Simulation summary

Crystal; Symmetry; Functional; Result
bismuth iron oxide Bi2Fe4O9; Pbam; r²SCAN+U; "elastic stiffness C11 108 GPa; elastic stiffness C12 67.6 GPa; elastic stiffness C13 59.7 GPa; elastic stiffness C22 141 GPa; elastic stiffness C23 65.3 GPa; elastic stiffness C33 183 GPa"
barium gold phosphide Ba2AuP2; C2/m; r²SCAN+rVV10; "elastic stiffness C11 97.3 GPa; elastic stiffness C12 29.7 GPa; elastic stiffness C13 40.8 GPa; elastic stiffness C22 113 GPa; elastic stiffness C23 33.5 GPa; elastic stiffness C33 89.9 GPa"
BiGa2AlB4O12; C2; DFT (r2SCAN); elastic stiffness C46 -10.5 GPa
magnesium nickel silicide Mg6Ni16Si7; Fm-3m; DFT (r2SCAN); "elastic stiffness C11 267 GPa; elastic stiffness C12 115 GPa; elastic stiffness C44 91.6 GPa"
yttrium cobalt tin carbide Y2Co2Sn2C; C2/m; DFT (r2SCAN); "elastic stiffness C11 144 GPa; elastic stiffness C12 92.8 GPa; elastic stiffness C13 69.4 GPa; elastic stiffness C22 195 GPa; elastic stiffness C23 75.6 GPa; elastic stiffness C33 147 GPa"
strontium titanium oxide Sr2Ti6O13; C2/m; r²SCAN+U; "elastic stiffness C11 155 GPa; elastic stiffness C12 93.8 GPa; elastic stiffness C13 86.1 GPa; elastic stiffness C22 320 GPa; elastic stiffness C23 88.1 GPa; elastic stiffness C33 268 GPa"
intermetallic Ba2NiRhGa6; R-3m; DFT (r2SCAN); "elastic stiffness C11 126 GPa; elastic stiffness C12 53.3 GPa; elastic stiffness C13 47.7 GPa; elastic stiffness C33 120 GPa; elastic stiffness C44 49.3 GPa; elastic stiffness C14 -19.9 GPa"
magnesium manganese chromium oxide Mg6MnCrO8; P4/mmm; r²SCAN+U; "elastic stiffness C11 261 GPa; elastic stiffness C12 113 GPa; elastic stiffness C13 111 GPa; elastic stiffness C33 309 GPa; elastic stiffness C44 129 GPa; elastic stiffness C66 121 GPa"
CoNa2Si4O10; P-1; r²SCAN+U; "elastic stiffness C11 171 GPa; elastic stiffness C12 29.4 GPa; elastic stiffness C13 32.5 GPa; elastic stiffness C22 54.7 GPa; elastic stiffness C23 37.8 GPa; elastic stiffness C33 169 GPa"
intermetallic La2FeGa10; I4/mmm; DFT (r2SCAN); "elastic stiffness C11 116 GPa; elastic stiffness C12 50.6 GPa; elastic stiffness C13 59.9 GPa; elastic stiffness C33 133 GPa; elastic stiffness C44 41.0 GPa; elastic stiffness C66 27.0 GPa"
lanthanum iridium silicide LaIrSi2; Cmcm; DFT (r2SCAN); "elastic stiffness C11 190 GPa; elastic stiffness C12 84.5 GPa; elastic stiffness C13 84.5 GPa; elastic stiffness C22 234 GPa; elastic stiffness C23 104 GPa; elastic stiffness C33 195 GPa"
YPtZn11; C2/m; DFT (r2SCAN); "elastic stiffness C44 76.4 GPa; elastic stiffness C55 53.4 GPa; elastic stiffness C66 40.1 GPa; elastic stiffness C15 -2.1 GPa; elastic stiffness C25 2.5 GPa; elastic stiffness C35 6.3 GPa"
Ag3SbSe2S2; C2; r²SCAN+rVV10; "elastic stiffness C11 53.3 GPa; elastic stiffness C12 31.7 GPa; elastic stiffness C13 28.8 GPa; elastic stiffness C22 45.3 GPa; elastic stiffness C23 37.1 GPa; elastic stiffness C33 68.0 GPa"
yttrium gallium telluride Y2Ga2Te; R-3m; DFT (r2SCAN); "elastic stiffness C11 152 GPa; elastic stiffness C12 33.8 GPa; elastic stiffness C13 39.7 GPa; elastic stiffness C33 111 GPa; elastic stiffness C44 56.1 GPa; elastic stiffness C14 -19.0 GPa"
intermetallic Pd5Pt6Ag; Immm; DFT (r2SCAN); "elastic stiffness C44 68.7 GPa; elastic stiffness C55 99.9 GPa; elastic stiffness C66 70.3 GPa"
chromium vanadium sulfide CrV2S6; P2/c; r²SCAN+rVV10; "elastic stiffness C44 40.4 GPa; elastic stiffness C55 31.9 GPa; elastic stiffness C66 21.1 GPa; elastic stiffness C15 7.6 GPa; elastic stiffness C25 2.0 GPa; elastic stiffness C35 29.8 GPa"
Nd4S3Br6; C2/c; r²SCAN+rVV10; elastic stiffness C46 1.0 GPa
TaNi5; Cmmm; DFT (r2SCAN); "elastic stiffness C44 128 GPa; elastic stiffness C55 132 GPa; elastic stiffness C66 131 GPa"
manganese ruthenium germanide MnRuGe; P-62m; DFT (r2SCAN); "elastic stiffness C11 293 GPa; elastic stiffness C12 140 GPa; elastic stiffness C13 129 GPa; elastic stiffness C33 198 GPa; elastic stiffness C44 103 GPa"
intermetallic BaMgRh2; R-3m; DFT (r2SCAN); "elastic stiffness C11 144 GPa; elastic stiffness C12 68.0 GPa; elastic stiffness C13 21.5 GPa; elastic stiffness C33 93.0 GPa; elastic stiffness C44 12.0 GPa; elastic stiffness C14 -3.3 GPa"
intermetallic SrCaLa2Rh; P4/mmm; DFT (r2SCAN); "elastic stiffness C11 68.7 GPa; elastic stiffness C12 25.2 GPa; elastic stiffness C13 18.6 GPa; elastic stiffness C33 50.1 GPa; elastic stiffness C44 13.7 GPa; elastic stiffness C66 17.6 GPa"
C28H38Br2Cu2N2P2PtS2; P-1; r²SCAN+rVV10; "elastic stiffness C44 6.5 GPa; elastic stiffness C55 4.5 GPa; elastic stiffness C66 8.2 GPa; elastic stiffness C14 -2.6 GPa; elastic stiffness C15 -0.5 GPa; elastic stiffness C16 2.5 GPa"
manganese boride Mn3B2; P4/mbm; DFT (r2SCAN); "elastic stiffness C11 469 GPa; elastic stiffness C12 128 GPa; elastic stiffness C13 167 GPa; elastic stiffness C33 375 GPa; elastic stiffness C44 219 GPa; elastic stiffness C66 169 GPa"
TiCs2P4O13; P-1; DFT (r2SCAN); "elastic stiffness C44 10.0 GPa; elastic stiffness C55 18.5 GPa; elastic stiffness C66 25.3 GPa; elastic stiffness C14 6.1 GPa; elastic stiffness C15 -10.8 GPa; elastic stiffness C16 -10.3 GPa"